PBE+D4 run on alpha-cristobalite-like CO₂ (No. 92), (001) surface plane, 5.6 Å thick finished: ionization energy = 9.05 eV
r2SCAN+rVV10 run on alpha-MoCl₃, S on the Cl site (site 1 of 2), 1 out of 24 finished: net spin moment of the cell = 1 μB, largest spin moment on one atom = 1.517 μB
r2SCAN run on HfSnSi₂O₈ (No. 119), In on the Si site (site 1 of 2), doped with 12.5% indium finished: lattice constant a = 6.566 Å, lattice constant c = 6.133 Å, mean distance from the doped site to its 4 nearest neighbours = 1.968 Å, change in volume per atom = 3.296 %
rev-vdW-DF2 run on Ga₆As₅N (No. 157) (remark: doubtful: it includes the strain energy of another functional's geometry) finished: formation energy = -0.25 eV per atom
PBE run on YCuOTe (No. 156) finished: density of states within about 0.2 eV of the Fermi level = 0.173 states/eV per atom, mean Fermi velocity = 2.771 10⁵ m/s
PBE run on hexagonal-diamond Ge (No. 194), (11-20) surface plane, d_slab = 16.2 Å, hydrogen termination finished: distance between the film's outermost nuclei other than H = 14.06 Å, shortest distance between two atoms other than H = 2.460 Å
PET-MAD-S 1.6+D3(BJ) (machine-learned potential) run on Cd₃Zn₂S₃Se₂ (No. 160), (11-20) surface plane, 8.1 Å thick finished: surface energy = 0.51 J/m²
PBE run on Ga₂PAs (No. 26), (110) surface plane, 6.9 Å thick finished: mean distance to the nearest neighbour = 2.362 Å, distance between the film's outermost nuclei = 5.253 Å, shortest distance between two atoms = 2.288 Å
PBEsol run on InGaAlP₃ (No. 156), neutral Al vacancy (site 2 of 2), 36-atom cell, chemical potentials of the pure elements finished: formation energy = 4.92 eV
PBEsol run on BaNiS₂ (No. 129), (100) surface plane, 10.8 Å thick finished: calculated band gap = 0.00 eV
PBEsol run on 3C-AlN, (110) surface plane, 6.2 Å thick finished: calculated band gap = 2.48 eV; vs measured: bulk AlN (zincblende, F-43m): band gap = 5.34 eV
MS2 run on Ti2CGa MAX phase (P63/mmc), Pb substituting for Ga, 25% Pb finished: density of states within about 0.4 eV of the Fermi level = 0.366 states/eV per atom